{"formula": "neutral Li atom interacting with a neutral Xe atom in vacuum", "case": "for the lowest-energy unrestricted determinant found", "xc": "scalar-relativistic r2SCAN", "expectation value of S² (0.35 Å apart)": 0.75, "expectation value of S² (0.4 Å apart)": 0.75, "expectation value of S² (0.45 Å apart)": 0.75, "expectation value of S² (0.5 Å apart)": 0.75, "expectation value of S² (0.6 Å apart)": 0.75, "expectation value of S² (0.7 Å apart)": 0.75}
{"formula": "amorphous mixed oxide of indium, gallium and zinc in the atomic proportions 1:2:1", "case": "O atom (bonded to 3 Ga; 3.51 Å from the defect) at interstitial H (charge -1; as a hydroxyl; nearest metals Zn at 2.3 Å, Ga at 2.4 Å, Zn at 2.9 Å, In at 2.9 Å and Ga at 3.0 Å)", "xc": "r²SCAN", "remark": "such values missed their lab check; a learned potential made the glass; metals trap two of the electrons, and in HSE06 such forms are almost never as stable as charge +1; includes a lasting rearrangement of the glass", "quadrupole coupling C_Q of ¹⁷O [MHz]": 6.47, "field-gradient asymmetry η": 0.20}
{"formula": "the reaction Ti(CH3CH(CH3)O)4(g) + 2 SiH2Cl2(g) → TiSi2(s) + 4 CH3C(CH3)O(g) + 2 H2(g) + 4 HCl(g)", "xc": "rev-vdW-DF2", "remark": "this method missed its lab check, putting depositions too far uphill", "electronic reaction energy [eV]": 8.33, "reaction free energy with each gas at 1 bar (200 °C) [eV]": 2.71, "reaction free energy with each gas at 1 bar (300 °C) [eV]": 1.71, "reaction free energy with each gas at 1 bar (400 °C) [eV]": 0.70}
{"formula": "Si(100)-(2×1):H with one H bonded to each Si of every dimer", "case": "band of the rock of CH3 bonded to C (mixed with the C-C stretch of CH2 bonded to C and Si; C-C stretch of CH3 bonded to C; the 2nd highest in wavenumber of 3 such; one mode per cell) at the reacting site after the step Si-H* + Si(nPr)Cl3 → Si-Si(nPr)Cl2* + HCl, computational cell 1.2 nm² in area", "xc": "PBEsol", "remark": "not checked against measurements; the product may have lower forms; rough, from few k-points", "infrared intensity (per cell, summed over both in-plane directions) [km/mol]": 0.4}
{"formula": "AlN(0001), with NH2 on three in four of the top Al atoms and NH3 on the rest", "case": "Al atom (bonded to 3 Cl, and to 3 N of the surface) of intact adsorbed AlCl3, coverage 1.00 per nm²", "xc": "HSE06 ΔSCF on r2SCAN+rVV10 geometries", "remark": "not checked against measurements; the slab has an unscreened polarization field", "core-level Al 2p3/2 binding-energy shift (relative to Al bonded to 3 Cl in gaseous AlCl3) [eV]": -5.10}
{"formula": "a Si dangling bond (backed by three O) near the interface of SiO2 on Si(111)", "case": "4.8 Å into the amorphous SiO2 from interface 2", "xc": "r²SCAN", "remark": "one site in one model; shallow levels aren't counted", "stable charge across the gap of Si [e]": 0.00}
{"formula": "PH3/Cu(111), clean surface", "case": "molecularly adsorbed at 1.14 per nm²", "xc": "vdW-DF2", "remark": "the same calculation in r2SCAN+rVV10 missed its lab check", "adsorption energy (negative if bound) [eV]": -0.42}
{"formula": "wurtzite Al0.67Sc0.33N(0001) capacitor with short-circuited Al(111) electrodes", "case": "8 cation planes thick, ordered alloy with zigzag chains of the rarer cation, fcc Al strained to fit the film, abrupt single-domain model, with 1 N added for each outermost cation at its top interface, polarized toward the top interface", "xc": "r2SCAN+rVV10", "remark": "not checked against measurements", "mean out-of-plane polar cation-anion offset in the bulk [Å]": 0.50}
{"formula": "(0001) surface of β-Si3N4 bearing 6.0 NH2 and 6.0 NH per square nanometer", "case": "band of the antisymmetric N-H stretch of weakly hydrogen-bonded NH2 bonded to Si (7 modes per cell) at the reacting site before the step N-H* + MoF6 → N-MoF5* + HF, computational cell 1.5 nm² in area", "xc": "PBEsol", "remark": "not checked against measurements", "infrared intensity (per cell, field normal to the surface) [km/mol]": 53}
{"formula": "Mg at the symmetric tilt GB in hcp Ru with boundary plane (10-11) and tilt axis [1-210]", "case": "substitutional at Ru site, 2.53 solute atoms/nm²", "xc": "LAK + Landauer transport", "remark": "the same calculation in r2SCAN missed its lab check on pure metals' clean boundaries; may not be converged", "specific resistance added to the clean boundary's [fΩ m²]": 0.302, "specific resistance [fΩ m²]": 0.590, "mean electron reflection probability [%]": 49.0, "Landauer conductance per area [×10¹⁵ S/m²]": 0.8302}
{"formula": "La-doped orthorhombic Pbcn HfO2 with 6.25% of cation sites doped and charge-compensating O vacancies on 1.56% of O sites", "case": "fully relaxed Hf30La2O63 supercell, one special quasi-random structure", "xc": "r2SCAN+rVV10", "effective coordination number of La": 6.0, "mean bond length of La [Å]": 2.380, "effective coordination number of Hf": 5.7, "mean bond length of Hf [Å]": 2.080, "effective coordination number of O": 2.8, "mean bond length of O [Å]": 2.085}
{"formula": "gas-phase reaction SiMe3(NHSiMe3) → SiMe2(NHSiMe3) + Me", "xc": "a collision-limit estimate on r2SCAN-D4//PBE0-D3(BJ)", "remark": "not checked against measurements", "log10 of an upper bound on the high-pressure rate constant in s⁻¹ (200 °C)": -20.2, "log10 of an upper bound on the high-pressure rate constant in s⁻¹ (300 °C)": -13.4, "log10 of an upper bound on the high-pressure rate constant in s⁻¹ (400 °C)": -8.6}
{"formula": "gaseous LuBr2", "case": "name: lutetium dibromide", "xc": "binary-encounter-Bethe (BEB) theory on Hartree-Fock orbitals with an ωB97M-V threshold", "remark": "not checked against measurements; Hartree-Fock's electronic state may differ from DFT's", "peak total electron-impact ionization cross section [Å²]": 12.2, "electron energy at the peak of the ionization cross section [eV]": 62}
{"formula": "a shorted capacitor of tetragonal (P4mm) PbZr0.5Ti0.5O3 (001) between Pt(001) electrodes", "case": "17 cation planes thick, ending in (Zr,Ti)O2, ordered alloy, fcc Pt strained to fit the film, abrupt single-domain model, planes counted from the interface that the polarization points away from", "xc": "r2SCAN+rVV10", "remark": "not checked against measurements", "out-of-plane polar cation-anion offset in cation plane 7 [Å]": 0.35, "out-of-plane polar cation-anion offset in cation plane 8 [Å]": 0.47, "out-of-plane polar cation-anion offset in cation plane 9 [Å]": 0.35, "out-of-plane polar cation-anion offset in cation plane 10 [Å]": 0.47, "out-of-plane polar cation-anion offset in cation plane 11 [Å]": 0.35, "out-of-plane polar cation-anion offset in cation plane 12 [Å]": 0.47}
{"formula": "the gas-phase reaction [Ba(NEtMe)2]2 → 2 Ba(NEtMe)2", "xc": "a collision-limit estimate on ωB97M-V//PBE0-D3(BJ)", "remark": "not checked against measurements", "log10 of an upper bound on the high-pressure rate constant in s⁻¹ (200 °C)": -3.7, "log10 of an upper bound on the high-pressure rate constant in s⁻¹ (300 °C)": 0.5, "log10 of an upper bound on the high-pressure rate constant in s⁻¹ (400 °C)": 3.5}
{"formula": "hydroxylated monoclinic HfO2(-111) surface (2.3 terminal OH/nm², 2.3 bridging OH/nm²)", "case": "N atom (bonded to H and 2 C; donating an H bond to O) of intact adsorbed pyrrole, surface concentration Γ = 0.76 nm⁻²", "xc": "r2SCAN ΔSCF on r2SCAN+rVV10 geometries", "remark": "its lab check passed, but had no case like this", "core-level N 1s binding energy (from the vacuum level of the adsorbate-free surface, calibrated to one measured line) [eV]": 405.13}
{"formula": "SiO2(101) (α-cristobalite, 4.9 single silanols/nm²)", "case": "gain peak (mostly the antisymmetric Si-O stretch of O bonded to two Si) in the infrared difference spectrum (after less before, reacting groups only, field normal to the surface, 20 cm-1 line width) of the step O-H* + SiMe3Cl → O-SiMe2Cl* + CH4, computational cell 1.6 nm² in area", "xc": "r2SCAN+rVV10", "remark": "such values missed their lab check in r2SCAN+rVV10; the product may have lower forms", "harmonic wavenumber [cm-1]": 1119}
{"formula": "clean (111) surface of iridium", "case": "C atom (in C6H18HfN3; bonded to 3 H and N; C-N 1.47 Å; one of 5 alike) of the adsorbed product of the step Hf(NMe2)4 → Hf(NMe2)3* + NMe2*, surface concentration Γ = 0.98 nm⁻²", "xc": "PBEsol ΔSCF on r2SCAN+rVV10 geometries", "remark": "not checked against measurements; the product may have lower forms", "core-level C 1s binding-energy shift (relative to C bonded to 3 H and N in gaseous Hf(NMe2)4, after adding the adsorbate-free surface's work function) [eV]": -0.09}
{"formula": "solid SnF4", "sg": "I4/mmm", "case": "etch reaction SnF4(s) + 2 pyridine(g) → SnF4(py)2(g) (py = pyridine)", "xc": "RPBE//r2SCAN+rVV10", "remark": "only r2SCAN+rVV10 has a lab check's verdict", "overall reaction energy per atom removed [eV]": -1.29}
{"formula": "Fe(PF3)(g) + e⁻ → Fe(g) + PF3⁻(g)", "xc": "r2SCAN-D4//ωB97X-D3(BJ)", "remark": "not checked against measurements; a ground state's spin is unsure", "thermochemical threshold energy at 0 K [eV]": 0.96}
{"formula": "Ce-doped m-Hf0.5Zr0.5O2 (P21/c), 9.38 cat% Ce", "case": "fully relaxed Zr15Hf14Ce3O64 supercell, one special quasi-random structure", "xc": "r2SCAN+rVV10", "effective coordination number of Ce": 6.7, "mean bond length of Ce [Å]": 2.251, "effective coordination number of Hf": 6.7, "mean bond length of Hf [Å]": 2.132, "effective coordination number of Zr": 6.7, "mean bond length of Zr [Å]": 2.146}
{"formula": "the gas-phase dissociative electron attachment e⁻ + MoCl2(NH2) → MoCl(NH2)⁻ + Cl", "xc": "B2GP-PLYP-D3(BJ)//ωB97X-D3(BJ)", "remark": "not checked against measurements; a ground state's spin is unsure", "thermochemical threshold energy at 0 K [eV]": 3.11}
{"formula": "amorphous Al2O3 with 7.2 OH per 100 Å² of surface", "case": "reaction O-[C3H9Si]* + MoCl5 → O-MoCl4* + [C3H9Si]Cl at a full inhibitor layer of (dimethylamino)trimethylsilane (bound by SiMe3(NMe2) + H* → SiC3H9* + C2H7N; 2.7 per nm²), less one molecule per cell,, 10 Pa gas pressure, 1.11 nm² cell", "xc": "transition-state theory on optB88-vdW//r2SCAN+rVV10", "remark": "not checked against measurements; one patch of a glass that a learned potential made; the slab has a lower form; with estimated vibrations", "log10 of the net rate per site in s⁻¹, ignoring competing reactions (250 °C)": -2.2, "log10 of the net rate per site in s⁻¹, ignoring competing reactions (400 °C)": -0.1, "log10 of the net rate per site in s⁻¹, ignoring competing reactions (550 °C)": 0.0}
{"formula": "(2×1) oxygen-covered Mo(110) surface (½ ML in threefold sites)", "case": "aniline adsorbed, 1.12 nm² of surface per supercell", "xc": "r2SCAN+rVV10", "shortest distance from the molecule's N to the surface's Mo [Å]": 2.40, "elongation of the molecule's most stretched N-C bond on adsorption [%]": 3, "net Bader charge of the adsorbed molecule [e]": 0.15}
{"formula": "interstitial B in the subsurface of Al-terminated RuAl(100)", "case": "B areal density 1.4 nm⁻², energetically preferred site between 2.15 and 4.3 Å deep", "xc": "rev-vdW-DF2", "height of B above the clean surface's top atoms [Å]": -4.22, "distance from B to the nearest Al [Å]": 1.96, "distance from B to the nearest Ru [Å]": 2.06, "Bader charge of B [e]": -0.98}
{"formula": "a-InGaO (In:Ga = 3:1)", "case": "O atom (neighbours Ga at 1.91 Å (which has 5 O), Ga at 1.93 Å (5 O), In at 2.13 Å (5 O); 3.03 Å from the defect) at an O vacancy (charge 0; the missing O was bonded to 1 In and 2 Ga; nearest metals Ga at 2.0 Å, In at 2.0 Å, Ga at 2.7 Å, Ga at 3.2 Å and In at 3.5 Å)", "xc": "r2SCAN ΔSCF", "remark": "not checked against measurements; a learned potential made the glass", "core-level O 1s binding-energy shift (relative to its element's mean in the defect-free film) [eV]": 0.05}
{"formula": "platinum (Pt)", "sg": "Fm-3m", "case": "freestanding nanowire (growth direction [110], diameter 1.26 nm), 23 atoms in one repeat length", "xc": "PBEsol", "remark": "this method missed its lab check on elements' work functions", "work function [eV]": 5.58}
{"formula": "gaseous InH(NMe2)⁻", "case": "singlet, anion of: (dimethylamido)hydridoindium", "xc": "ωB97X-D3(BJ)", "Hirshfeld charge on the In atom [e]": -0.19, "Hirshfeld charge on the lone H on the central In [e]": -0.28, "Hirshfeld charge on the dimethylamido ligand [e]": -0.53}
{"formula": "TiN(111), with a full layer of NH in the places of the next N", "case": "reaction N-H* + MoO2Cl2 → N-MoO2Cl* + HCl (first ligand exchange), slab model with a 0.93 nm² lateral cell", "xc": "transition-state theory on RPBE//r2SCAN+rVV10", "remark": "r2SCAN+rVV10 missed its lab check on barriers; a lower path may exist; other bonds change too; the path was followed in a higher electronic state", "log10 of the rate of crossing the barrier in s⁻¹ (from the gas at 1 Torr, per free site, 200 °C)": -13.6, "log10 of the rate of crossing the barrier in s⁻¹ (from the gas at 1 Torr, per free site, 300 °C)": -11.2, "log10 of the rate of crossing the barrier in s⁻¹ (from the gas at 1 Torr, per free site, 400 °C)": -9.4, "log10 of the rate constant of crossing the barrier in s⁻¹ (from the adsorbed state, 100 °C)": -8.8, "log10 of the rate constant of crossing the barrier in s⁻¹ (from the adsorbed state, 200 °C)": -4.6, "log10 of the rate constant of crossing the barrier in s⁻¹ (from the adsorbed state, 300 °C)": -1.8}
{"formula": "H-terminated Si0.5Ge0.5(100)-(2×1) surface with one H per dimer atom", "case": "etch step (*Si)2(*SiH)GeH + HF(g) → (*Si)2GeHF + *SiH2 (HF breaking the Ge-Si dimer bond), starting geometry around one Ge atom: Ge-H bond of 1.54 Å, Ge-Si bonds of 2.40, 2.41 and 2.44 Å, in a cell of 1.22 nm²", "xc": "r2SCAN+rVV10", "remark": "this method missed its lab check on barriers; one random arrangement of the alloy", "activation barrier (from the adsorbed state) [eV]": 1.56, "transition-state energy (relative to the separated reactants) [eV]": 1.39, "reverse barrier [eV]": 1.82, "overall barrier (largest rise from any state to a later one) [eV]": 1.56}
{"formula": "SiH adsorbed on Ni/Si-terminated NiSi(111)", "case": "slab area 1.16 × 10⁻¹⁴ cm² per cell", "xc": "r2SCAN+rVV10//rev-vdW-DF2", "remark": "not checked against measurements", "mean formation energy per adsorbate (0.9 per nm², against SiH4(g) and H2(g)) [eV]": -1.21, "mean formation energy per adsorbate (2.6 per nm², against SiH4(g) and H2(g)) [eV]": -1.22, "mean formation energy per adsorbate (7.8 per nm², against SiH4(g) and H2(g)) [eV]": -0.52, "mean formation energy per adsorbate (10.4 per nm², against SiH4(g) and H2(g)) [eV]": -0.41, "mean formation energy per adsorbate (12.1 per nm², against SiH4(g) and H2(g)) [eV]": -0.32}
{"formula": "gas-phase electron-impact dissociative ionization e + Mo(CO)(N2) → Mo(CO)⁺ + N2 + 2e", "xc": "CCSD(T)//ωB97X-D3(BJ)", "remark": "not checked against measurements; a ground state's spin is unsure", "thermochemical threshold energy at 0 K [eV]": 6.99}